Computed values

compound & symmetry & case & theory & result \\
\hline
rhombohedral LaCuO3 & - & - & MS-PBEl & N(E) within ~0.2 eV of E_F 0.245 states/eV per atom \\
CuBiOTe & P4/nmm & uniaxial [100] strain of +0.75% & vdW-DF-cx & N(E) within ~0.2 eV of E_F 0.111 states/eV per atom \\
ZnGeAs2 & R3m & on the lattice of ZnSnAs2 & vdW-DF-cx & N(E) within ~0.2 eV of E_F 0.190 states/eV per atom; mean Fermi speed 4.021 10⁵ m/s \\
divanadium trioxide & Immm & - & vdW-DF3-opt2 & N(E) within ~0.2 eV of E_F 0.475 states/eV per atom \\